First-principles data

Task: estimate the the study of a defect (r2SCAN+rVV10, against HSE06's band edges) result for hydrogen in an interstitial position in Cu₂GaAlTe₄ [I-4].
Answer: E_form (mid-gap Fermi level, growth conditions favoring the defect) 1.77 eV

Q: What does the study of a defect (r2SCAN, against HSE06's band edges) give for hydrogen in an interstitial position in Ga₉As₈N [P1]?
A: The E_form (mid-gap Fermi level, growth conditions favoring the defect) is 0.29 eV.

Q: What does the study of a defect (r2SCAN, against HSE06's band edges, with one trapped carrier's self-interaction removed) give for Na on Zn's site in CsLaZnTe3 [Cmcm]?
A: The E_form (mid-gap Fermi level, growth conditions favoring the defect) is 0.09 eV.

Task: estimate the the study of a defect (r2SCAN, against HSE06's band edges) result for a substitutional nitrogen impurity at the oxygen site in CaPbAlNbO₆ [R3].
Answer: E_form (mid-gap Fermi level, growth conditions favoring the defect) 2.58 eV